{"compound": "PbZn8Ir2Ni8Te2", "space_group": "I4/mmm, no. 139", "method": "DFT (r2SCAN)", "volume per atom [Å^3/atom]": 14.7}
{"compound": "Mo5Cu4O17", "space_group": "P-1, no. 2", "method": "hybrid DFT (HSE06)", "theoretical minimum direct band gap [eV]": 1.99, "theoretical electronic band gap E_g with SOC included [eV]": 1.97, "density ρ [g/cm3]": 5.16, "E_compound − E_competing phases [meV/atom]": 35}
{"compound": "Cu31S16", "space_group": "P1, no. 1", "method": "DFT (r2SCAN)", "ΔE_f [eV per atom]": -0.20}
{"compound": "Sr2ZrGeO6", "space_group": "R-3", "method": "DFT (r2SCAN)", "remark": "without LO-TO splitting", "ω_max(Γ) [cm^-1]": 826}